MgCd3Te4 (space group P-43m, cubic), Mg diffusion via vacancies, ion charge: 2, path: the easiest by HSE06 on a learned potential's paths => energy barrier E_mig for migration confined to the ion's own sites 1.36 eV
luzonite-type InGa3P4, In diffusion via vacancies, ion charge: 3, path: the easiest by r2SCAN on a learned potential's paths => energy barrier E_mig for migration confined to the ion's own sites 4.00 eV